{"compound": "cubic Ca-Sc-Rh-Ga compound CaSc3Rh8Ga4", "space_group": "Pm-3m, No. 221", "method": "r2SCAN", "volume per atom [Å³/atom]": 15}
{"compound": "monoclinic AgScV2O7 (silver scandium vanadium oxide)", "space_group": "P21/c, No. 14", "system": "(100) facet, slab: large", "method": "the study of adsorption in HSE06+D4 (starting from r2SCAN's structures)", "E_ads of H2O (HSE06+D4) [eV]": -1.13}